Computed values

| Formula | System | Functional | d(C_ads–Co_surf), shortest [Å] | Bader net charge of the adsorbate [e] |
|---|---|---|---|---|
| 1 ML H(fcc)/Co(0001) | aniline adsorbed, 0.84 nm² cell | r2SCAN+rVV10 | 3.57 | 0.07 |